[PBE+D3] BiCuSeO (space group P4/nmm), (100) surface, 4.0 Å film (remark: doubtful: it includes the strain energy of another functional's geometry): E_surf = 0.68 J m⁻²